Simulation summary

A Cl atom (bonded to Hf of the surface) of reacted HCl (split into Cl (on Hf) and H (on O)) on (001) facet of monoclinic-phase HfO2, fluorinated to 7.6 bridging F per nm² (adsorbate coverage of 0.95 per nm²) was studied in r2SCAN ΔSCF on r2SCAN+rVV10 geometries (remark: its lab check passed, but had no case like this; one of several forms of this termination; the surface is metastable, as it has a lower form; other products may be lower), where its BE(Cl 2p3/2) relative to E_vac of the surface prior to adsorption (single-line experimental calibration) equals 203.67 eV. Within HSE06 at r2SCAN's lattice, the (S_O–Al_Si) defect complex in alpha-quartz silicon(IV) oxide (P3_221, no. 154) (q = +3, point group C1) (remark: the structure may be metastable in r2SCAN) is found to have a shortest S–O bond length at the defect of 1.567 Å.